compound; symmetry; functional; remark; magnetization M [μ_B/atom]
iodine(V) oxide; Pc; r2SCAN; -; 0.00
half-Heusler HoPtSb; -; r2SCAN; 4f moments left out; 0.00
Ag2VF6; P-1; r2SCAN+U; -; 0.11
PaTe3; Cmcm; rev-vdW-DF2; -; 0.00
MgCoAl5; P4/mmm; r2SCAN; -; 0.00
H3SCl; R3m; r2SCAN+D4; -; 0.00
Re2I3Cl5; P2/c; r2SCAN+rVV10; -; 0.00
BaCd2Sb2; P-3m1; PBE; -; 0.00
Ni2In-type calcium hydride; -; r2SCAN; -; 0.00
ThNH; Pnma; r2SCANh; -; 0.00
spinel silver tungsten oxide; -; r2SCAN+U; -; 0.00
ZrIBr; P2_1/m; HSEsol; -; 0.00
PtSeCl; C2/m; r2SCAN+rVV10; -; 0.00
NiPt2B; C2/m; r2SCAN; -; 0.00
BeAl2S4; P-42m; r2SCAN; -; 0.00
PdAuSb4; P2_1/c; r2SCAN; -; 0.00